[PBEsol] CsKIn2Pb2 [P4mm], +1.12% shear strain between [100] and [001]: energy relative to the unstrained cell = 0.080 meV/atom, shear stress = 0.062 GPa
[r²SCAN] Zn2CdHgS3Se [Amm2], +0.75% biaxial strain in the (100) plane: energy relative to the unstrained cell = 0.917 meV/atom, mean in-plane stress, positive in tension = 0.838 GPa
[rev-vdW-DF2] bct In, +1.5% biaxial strain in the (100) plane (remark: doubtful): energy relative to the unstrained cell = 2.574 meV/atom
[r²SCAN] GaAlAsSb [Pmm2, #25], -1% biaxial strain in the (001) plane: energy relative to the unstrained cell = 1.656 meV/atom, mean in-plane stress, positive in tension = -1.061 GPa
[PBEsol] Al5As2P3 [R3m, #160], -0.75% biaxial strain in the (0001) plane: energy relative to the unstrained cell = 1.331 meV/atom, mean in-plane stress, positive in tension = -1.342 GPa
[r²SCAN] antiperovskite Sr3PbO [Pm-3m, #221], +1% biaxial strain in the (110) plane: energy relative to the unstrained cell = 1.906 meV/atom, mean in-plane stress, positive in tension = 1.081 GPa
[MS0] K2CaIBr3 [Cm], +3% uniaxial strain along [010]: energy relative to the unstrained cell = 2.867 meV/atom, uniaxial stress, positive in tension = 0.883 GPa
[EAM (force field)] Ag [Fm-3m], +0.75% biaxial strain in the (110) plane: energy relative to the unstrained cell = 1.048 meV/atom, mean in-plane stress, positive in tension = 1.299 GPa
[optB88-vdW] CaHOF [R3m, #160], -0.8% biaxial strain in the (0001) plane: energy relative to the unstrained cell = 0.703 meV/atom, mean in-plane stress, positive in tension = -1.096 GPa
[PBEsol] NaYRuH6 [F-43m, #216], -2.4% biaxial strain in the (111) plane, other dimensions held: energy relative to the unstrained cell = 6.149 meV/atom, mean in-plane stress, positive in tension = -4.677 GPa
[PET-OMat-S (machine-learned potential)] Al3GaO6 [Pc, #7], -1% uniaxial strain along [010]: energy relative to the unstrained cell = 0.981 meV/atom, uniaxial stress, positive in tension = -3.587 GPa
[GFN1-xTB (tight binding)] B2NP [R3m, #160], +1.5% biaxial strain in the (0001) plane, other dimensions held: energy relative to the unstrained cell = 6.215 meV/atom, mean in-plane stress, positive in tension = 7.268 GPa
[PBEsol] Na2PbHgCl6 [R3, #146], +1.5% uniaxial strain along [1-100], other dimensions held: energy relative to the unstrained cell = 0.679 meV/atom, uniaxial stress, positive in tension = 0.540 GPa
[PET-OMat-S (machine-learned potential)] WZnAl2 [I-4m2], -2% biaxial strain in the (001) plane: energy relative to the unstrained cell = 13.55 meV/atom, mean in-plane stress, positive in tension = -7.719 GPa
[LDA] BaSrCa2P2O [I4mm, #107], +0.5% uniaxial strain along [001]: energy relative to the unstrained cell = 0.143 meV/atom, uniaxial stress, positive in tension = 0.464 GPa
[rVV10] pyrophyllite dehydroxylate (Al2Si4O11), -1.5% uniaxial strain along [010]: energy relative to the unstrained cell = 1.391 meV/atom, uniaxial stress, positive in tension = -2.216 GPa